{"formula": "orthorhombic B4Mo2Ti3W", "sg": "Amm2", "xc": "r²SCAN", "B0 [GPa]": 259}